crystal  symmetry  system  method  remark  surface energy γ [J/m2]
InGa₃Ge₂S₂(032)  Pc, monoclinic  -  r²SCAN  may be polar  0.6
RhAs₁₁S₁₂Br₁₂(301̄)  P1, triclinic  -  r2SCAN+rVV10  -  0.2
GaAlO₃(100)  C2/c, monoclinic  -  r²SCAN  -  1.5
Fe4Pt3Au  P4/mmm  (201) surface  r²SCAN  -  1.8
W₃₅C₃₇(100)  Cm, monoclinic  -  r²SCAN  -  3.6
La₃AsSe₃(011̄2)  R3c, rhombohedral  -  r2SCAN+rVV10  -  0.9
magnesium telluride(111)  P4₂/mnm, tetragonal  -  r²SCAN  -  0.4
SrSc₃₄O₃N₃₂(001)  I4/m, tetragonal  -  r²SCAN  -  1.0